Computed values

Crystal & Space group & Theory & Shear elastic modulus [GPa] & Young's modulus (Y) [GPa] \\
\hline
GeAsTe3 & P21/m & r²SCAN+rVV10 & 16 & 41 \\
RbCd4As3 & R-3m & r2SCAN & 21 & 53 \\